First-principles data

When N$_2$H$_4$ adsorbed at the a-Al$_2$O$_3$ surface with an F density of 7.2 per nm² (coverage 0.90 per nm², intact) is calculated with RPBE-D3//r2SCAN+rVV10 (remark: not checked against measurements; one small patch, and a learned potential made the glass; the surface is metastable, as it has a lower form), the adsorption energy (negative if bound) is -1.71 eV.

We ran rev-vdW-DF2//r2SCAN+rVV10 on HfBr$_4$ adsorbed at the a-SiO$_2$ surface with an F density of 4.1 per nm² (coverage 0.69 per nm², intact) (remark: not checked against measurements; one small patch, and a learned potential made the glass; the surface is metastable, as it has a lower form) and found that its adsorption energy (negative if bound) is -0.42 eV.

We ran rev-vdW-DF2//r2SCAN+rVV10 on the HCOOH adsorption complex on OH-covered amorphous HfO$_2$, with 6.7 OH groups/nm² (coverage 0.84 per nm², intact) (remark: not checked against measurements; one small patch, and a learned potential made the glass; at best metastable, as a reacted form is lower in r2SCAN+rVV10) and found that its adsorption energy (negative if bound) is -1.07 eV.

We ran HSE06-D3//r2SCAN+rVV10 on SiHMe3 adsorbed on bare Si(100), with buckled dimers (p(2×2)) (coverage 0.85 per nm², intact) (remark: the same calculation in r2SCAN+rVV10 missed its lab check) and found that its adsorption energy (negative if bound) is -1.04 eV.

When SiH3(NiPr2) adsorbed on Ru(0001), with a full layer of H in fcc hollows (coverage 0.99 per nm², intact) is calculated with r2SCAN+rVV10 (remark: not checked against measurements), the adsorption energy (negative if bound) is -0.65 eV.